r2SCAN meta-GGA gives a substitutional silver impurity at the titanium site (Ag_Ti) in rutile (titania) (charge -3) (remark: such values missed their lab check, which had only other elements) a mean initial-state Ti 2p binding energy shift of 2 atoms at 2.9 Å from the defect centre, relative to the pristine crystal of -0.40 eV, a mean initial-state Ti 2p binding energy shift of 4 atoms at 3.5 Å from the defect centre, relative to the pristine crystal of -0.38 eV and a mean initial-state Ti 2p binding energy shift of 2 atoms at 3.6 Å from the defect centre, relative to the pristine crystal of -0.26 eV.